* Cu2NiAl (F-43m), on the lattice of Cu2NiSn: GGA-PBEsol net magnetic moment μ 0.00 μB/atom